Simulation summary

binary-encounter-Bethe (BEB) theory on Hartree-Fock orbitals with an ωB97M-V threshold predicts that gaseous NbF4(OtBu) (name: (tert-butoxo)tetrafluoroniobium) (remark: not checked against measurements) has a total electron-impact ionization cross section at 12 eV of 0.0488 Å², a total electron-impact ionization cross section at 15 eV of 0.531 Å², a total electron-impact ionization cross section at 20 eV of 3.02 Å², a total electron-impact ionization cross section at 30 eV of 8.74 Å², a total electron-impact ionization cross section at 50 eV of 14.6 Å² and a total electron-impact ionization cross section at 70 eV of 16.8 Å².

r2SCAN-D4/SMD//B3LYP-D4 predicts that the aqueous reaction NH2OH + SiH2(OH)(SiH3) → SiH2(OH)(ONH2) + SiH4 (undissociated molecules at 1 mol/L in pure water, no explicit solvent) (remark: checked against only a few measurements) has a Gibbs free energy of reaction at 25 °C of -101.9 kJ mol⁻¹.

PBEsol on rescaled r2SCAN geometries predicts that a free-standing 1.95 nm diameter [100] nanowire of Mo (space group Im-3m) (60 atoms per repeat) has a g(E_F), electronic density of states per atom at the Fermi level of 0.800 states/(eV atom).

rev-vdW-DF2 gives one phosphorus atom incorporated substitutionally on the tantalum sublattice 0.9 Å beneath the epsilon-TaN(10-11) surface terminated by nitrogen (P shifts off the site during geometry optimization) (remark: metastable, as a structure with a displaced host atom lies lower) a d_min(P–Ta) of 2.53 Å.

GGA-PBEsol predicts that wurtzite ZnO with Li on 16.7% of the cation sites and In on 16.7% of the cation sites (stress-free, one quasi-random Zn32Li8In8O48 cell, uniform polarization reversal through the layered hexagonal structure) (remark: the same calculation in r2SCAN+rVV10 missed its lab check; real films switch at far lower fields) has a forward intrinsic coercive field (maximum-slope estimate from the switching path) of 8.8 MV/cm and an ideal coercive field from the steepest point of the switching energy profile, backward of 8.0 MV/cm.

ωB97X-D3(BJ) predicts that the product complex of the gas-phase abstraction Ru(CH3)Cp(CO)2 + O → Ru(CH2)Cp(CO)2 + OH (triplet electronic state) has a S_rel (298 K, 1 bar, separated reactants as zero) of -101.3 J/(mol K), a total Hirshfeld charge of the reactant 1 fragment of 0.21 e and a total spin population on the atoms of the first reactant of 1.01.

binary-encounter-Bethe (BEB) theory on G0W0 levels//ωB97X-D3(BJ) predicts that gaseous Pt(vtms)(CO)2 (name: dicarbonyl(vinyltrimethylsilane)platinum) (remark: not checked against measurements) has a total electron-impact ionization cross section at 10 eV of 0.339 Å², a total electron-impact ionization cross section at 12 eV of 1.90 Å², a total electron-impact ionization cross section at 15 eV of 5.12 Å², a total electron-impact ionization cross section at 20 eV of 12.0 Å², a total electron-impact ionization cross section at 30 eV of 22.0 Å² and a total electron-impact ionization cross section at 50 eV of 29.9 Å².

r2SCAN+rVV10 predicts that a C atom (in C6H18N3Zr; bonded to 3 H and N; one of 6 alike) of the adsorbed product of the step Zr(NMe2)4 → Zr(NMe2)3* + NMe2* on clean m-HfO2(-111) (surface coverage 0.76 nm⁻²) (remark: the product may have lower forms) has a length of the shortest carbon–hydrogen bond of 1.09 Å, a distance from C to its farthest bonded H neighbor of 1.10 Å, a C–N bond length of 1.47 Å and a z coordinate relative to the highest non-hydrogen atom of the slab without adsorbate of 1.9 Å.